C3H5N3O4S in P-1 by r2SCAN+rVV10 -> average Bader charge of C 1.17 e, average Bader charge of H 0.30 e, average Bader charge of O -1.18 e, average Bader charge of N -1.10 e, average Bader charge of S 3.05 e
Mg₂CaAs₂ in P3̄m1 by DFT (r2SCAN) -> average Bader charge of Ca 1.46 e, average Bader charge of Mg 1.59 e, average Bader charge of As -2.33 e
C8H14CuN4O8 in P21/c by r2SCAN+rVV10 -> average Bader charge of Cu 1.24 e, average Bader charge of C 0.66 e, average Bader charge of O -1.26 e, average Bader charge of N -0.80 e, average Bader charge of H 0.48 e
FeMoNb₄ in P4/mmm by DFT (r2SCAN) -> average Bader charge of Nb 0.34 e, average Bader charge of Mo -0.60 e, average Bader charge of Fe -0.77 e
ZnMg₄Ba₅ in P4/mmm by DFT (r2SCAN) -> average Bader charge of Ba 0.93 e, average Bader charge of Mg -0.86 e, average Bader charge of Zn -1.17 e
PtNi₂Co₂ in C2/m by DFT (r2SCAN) -> average Bader charge of Co 0.32 e, average Bader charge of Ni 0.08 e, average Bader charge of Pt -0.81 e
AlZnMgY in F4̄3m by DFT (r2SCAN) -> average Bader charge of Y 1.34 e, average Bader charge of Mg 1.53 e, average Bader charge of Zn -1.24 e, average Bader charge of Al -1.64 e
Hg₃O₂Cl₂ in P2₁/c by DFT (r2SCAN) -> average Bader charge of Hg 1.02 e, average Bader charge of O -0.95 e, average Bader charge of Cl -0.58 e
Sn₄As₃Se in C2/m by r2SCAN+rVV10 -> average Bader charge of Sn 0.78 e, average Bader charge of As -0.76 e, average Bader charge of Se -0.84 e
Hg2GeSe4 in I-4 by r2SCAN+rVV10 -> average Bader charge of Hg 0.41 e, average Bader charge of Ge 1.00 e, average Bader charge of Se -0.45 e
Cu3Ga2(SeO3)6 in P21/c by r2SCAN+U -> average Bader charge of Cu 1.28 e, average Bader charge of Ga 2.06 e, average Bader charge of Se 2.11 e, average Bader charge of O -1.14 e
Y7C2NI12 in P-1 by r2SCAN+rVV10 -> average Bader charge of Y 1.90 e, average Bader charge of C -1.54 e, average Bader charge of N -1.82 e, average Bader charge of I -0.70 e
Cu₂SeS in I4̄2d by DFT (r2SCAN) -> average Bader charge of Cu 0.58 e, average Bader charge of Se -0.47 e, average Bader charge of S -0.69 e
Fe₂AcYO₆ in Cm by r2SCAN+U -> average Bader charge of Y 2.23 e, average Bader charge of Fe 1.88 e, average Bader charge of Ac 2.28 e, average Bader charge of O -1.38 e
In₂SrLiBr₅ in Cmc2₁ by r2SCAN+rVV10 -> average Bader charge of Li 0.90 e, average Bader charge of Sr 1.58 e, average Bader charge of In 0.74 e, average Bader charge of Br -0.79 e
Cs2MgI3Br in Immm by r2SCAN+rVV10 -> average Bader charge of Cs 0.83 e, average Bader charge of Mg 1.70 e, average Bader charge of I -0.82 e, average Bader charge of Br -0.88 e
Al₅NiZr in P4/mmm by DFT (r2SCAN) -> average Bader charge of Zr 0.92 e, average Bader charge of Ni -3.67 e, average Bader charge of Al 0.55 e
InAuPdNi in F4̄3m by DFT (r2SCAN) -> average Bader charge of Ni 0.06 e, average Bader charge of Pd -0.31 e, average Bader charge of Au -0.48 e, average Bader charge of In 0.72 e
Ru₅Ta₂SiB₂ in P4/mbm by DFT (r2SCAN) -> average Bader charge of Ta 1.47 e, average Bader charge of Ru -0.58 e, average Bader charge of Si 0.56 e, average Bader charge of B -0.29 e
Al₂Au₇Ag in I4/mmm by DFT (r2SCAN) -> average Bader charge of Ag 0.30 e, average Bader charge of Au -0.64 e, average Bader charge of Al 2.09 e
Sc₆C₂Bi₃ in I4/mmm by DFT (r2SCAN) -> average Bader charge of Sc 1.58 e, average Bader charge of C -2.15 e, average Bader charge of Bi -1.74 e
Au₃CuMg₂ in Cmmm by DFT (r2SCAN) -> average Bader charge of Mg 1.63 e, average Bader charge of Cu 0.28 e, average Bader charge of Au -1.18 e
Y2BC in C2/m by r2SCAN+rVV10 -> average Bader charge of Y 1.40 e, average Bader charge of B -0.18 e, average Bader charge of C -2.51 e
C₁₂H₁₀Cu₂N₄O₈ in P2₁/c by r2SCAN+rVV10 -> average Bader charge of Cu 1.22 e, average Bader charge of C 0.97 e, average Bader charge of O -1.24 e, average Bader charge of N -1.31 e, average Bader charge of H 0.11 e
InNi₄Sb₁₂ in Im3̄ by DFT (r2SCAN) -> average Bader charge of Ni -0.22 e, average Bader charge of In 0.42 e, average Bader charge of Sb 0.04 e
Ir₂AlBa₅O₁₁ in Pnma by DFT (r2SCAN) -> average Bader charge of Ba 1.59 e, average Bader charge of Al 2.54 e, average Bader charge of Ir 1.78 e, average Bader charge of O -1.28 e
Ni₃CrSb₄ in P3̄m1 by DFT (r2SCAN) -> average Bader charge of Cr 0.75 e, average Bader charge of Ni -0.22 e, average Bader charge of Sb -0.02 e
CuNi₆Sc₁₂ in Im3̄ by DFT (r2SCAN) -> average Bader charge of Sc 1.23 e, average Bader charge of Ni -1.89 e, average Bader charge of Cu -2.55 e
Ca2Mg2CuP3 in P63/mmc by DFT (r2SCAN) -> average Bader charge of Ca 1.45 e, average Bader charge of Mg 1.61 e, average Bader charge of Cu -0.04 e, average Bader charge of P -2.03 e
Ni₂SbTe₂ in P6₃/mmc by r2SCAN+rVV10 -> average Bader charge of Ni -0.09 e, average Bader charge of Sb 0.36 e, average Bader charge of Te -0.09 e
NiHf₆Ge₂ in P6̄2m by DFT (r2SCAN) -> average Bader charge of Hf 0.98 e, average Bader charge of Ni -2.11 e, average Bader charge of Ge -1.88 e
Ti5Rh4Pd in Pmmm by DFT (r2SCAN) -> average Bader charge of Ti 1.40 e, average Bader charge of Rh -1.44 e, average Bader charge of Pd -1.23 e